Simulation summary

Calculations on GaAl3NAs3 (R3m) with SevenNet-l3i5 (machine-learned potential) yield a formation enthalpy of -0.3 eV atom⁻¹.